Computed values

r2SCAN meta-GGA gives a (10-10) film of Al₅CuY₃ (~12 Å thick, indexed on the ordered crystal's axes) a D(E) averaged from about 0.2 eV below to about 0.2 eV above EF of 0.430 states/eV per atom.
r2SCAN meta-GGA gives NiTaGe (space group P6̄2m) a lattice parameter a of 6.261 Å and a cell length c of 3.727 Å.
PET-MAD-S 1.6 (machine-learned potential) predicts that a germanium-for-carbon substitution in LuB₂C (space group Pbam) (site fraction 1/8) has a substitution energy of 3.20 eV.
PET-OMat-S (machine-learned potential) gives a neutral indium antisite on the antimony site (site 1 of 4) in AlIn₅As₂Sb₄ (space group Pm) (relative to the pure elements, supercell of 24 atoms) an E_form of 1.37 eV.
HLE16 predicts that Sr2ZrMnO6 (space group Fm-3m) (remark: not the ground state) has a largest on-site spin moment of 3.284 μB.
PET-MAD-S 1.6 (machine-learned potential) gives a cadmium-for-gallium substitution in GaAg₃Ca₃ (space group P1̄) (site fraction 1/4) a substitution energy of 0.38 eV.
optPBE-vdW gives MgZn3SeSTe2 (space group C2) a mean atomic volume of 26.7 Å3/atom.
HISS gives MnGa2O4 (space group C2/m) (remark: not the ground state) an average electron effective mass of 0.32 m_e.